## GaScO₃ (R3m)
DFT (PBE) results
formation energy: -2.44 eV per atom